First-principles data

When AgScSe₂ (space group P4̄2₁m) is calculated with PET-OMat-S (machine-learned potential), the lowest zone-centre optic mode frequency (negative when imaginary) is 46.98 1/cm, the orientation-averaged phonon thermal conductivity at 300 K is 1.322 W/m-K, the basal-plane (⊥ c) lattice thermal conductivity at T = 300 K is 1.261 W/m-K, the c-axis component of the lattice thermal conductivity tensor at 300 K is 1.443 W/m-K and the average lattice thermal conductivity of the isotopically pure crystal at 300 K is 1.325 W/m-K. When LaNS₂Sc₂ (space group P3̄m1) is calculated with MACE-MPA-0 (machine-learned potential), the lowest zone-centre optic mode frequency (negative when imaginary) is 93.19 1/cm.